Simulation summary

Within SG4, YKFr₂Br₆(110) surface (Fm3̄m) (16.5 Å film) is found to have a calculated bandgap energy of 3.99 eV.